Calculated properties

compound; case; method; remark; shortest Cr-O distance (center to ligand) [Å]; longest Cr-O distance (center to ligand) [Å]; smallest O-Cr-O angle [degrees]; largest O-Cr-O angle [degrees]
gaseous Cr(acac)3⁻; quintet, anion of: tris(acetylacetonato)chromium; ωB97X-D3(BJ); a ground state's spin is unsure; 2.042; 2.383; 81; 179
gaseous Cr(acac)3⁺; triplet, cation of: tris(acetylacetonato)chromium; ωB97X-D3(BJ); a ground state's spin is unsure; 1.905; 2.061; 86; 177